| Formula | Case | Functional | Result |
|---|---|---|---|
| gaseous HfCpBr2⁺ | singlet, cation of: dibromo(cyclopentadienyl)hafnium | ωB97X-D3(BJ) | ZPVE 2.364 eV |
| gaseous SiFCl2I⁺ | doublet, cation of: dichlorofluoroiodosilane | ωB97X-D3(BJ) | ZPVE 0.211 eV; lowest harmonic vibrational wavenumber 64 cm-1; maximum harmonic vibrational wavenumber 1003 cm-1 |
| gaseous SiF4(py)⁺ | doublet, in loosely held pieces, cation of: tetrafluoro(pyridine)silicon | ωB97X-D3(BJ) | ZPVE 2.749 eV |
| gaseous RuCl2Br2 | name: dibromodichlororuthenium | ωB97X-D3(BJ) | ZPVE 0.120 eV; lowest harmonic vibrational wavenumber 68 cm-1; maximum harmonic vibrational wavenumber 458 cm-1 |